First-principles data

Within PBEsol on HSE06 geometries, Al on Hf's site next to interstitial H in HfO2 (Pca21) (charge +1, spin 1/2, about C1 symmetry, nucleus: H with 1 O at 0.98 Å and 1 Hf at 2.45 Å, part of the defect, 3.33 Å from the atom with the most spin) (remark: a lower, rearranged state exists; the electron may be partly the host's own) is found to have an isotropic ¹H hyperfine coupling a of 0.17 MHz, an axial ¹H hyperfine coupling b (A∥ = a + 2b) of 1.92 MHz and a net spin on the atom (in its Voronoi cell) of 0.002 electrons.

The band of the C-C stretch of CH2 bonded to two C (mixed with the rock of CH2 bonded to two C; wag of CH2 bonded to two C; the highest in wavenumber of 4 such; one mode per cell) at the reacting site after the step O-H* + Ir(EtCp)(cod) → O-Ir(cod)* + EtCpH (cod = 1,5-cyclooctadiene) on α-cristobalite SiO2(101) with 4.9 single silanols per nm² (1.6 nm² cell) was studied in DFT (PBEsol) (remark: another conformer than in r2SCAN+rVV10; the product may have lower forms), where its mean length of the stretching bonds equals 1.522 Å.

Within rev-vdW-DF2, the reaction N2H4* → 2 NH2* on Ru(10-15) precovered with 1.8 PhEt per nm² (1.69 nm² cell, PhEt: ethylbenzene) (remark: this method missed its lab check on clean surfaces' barriers; the clean surface's cell may differ in width) is found to have an energy of the transition state less that on the clean surface, both relative to the gas of 0.66 eV.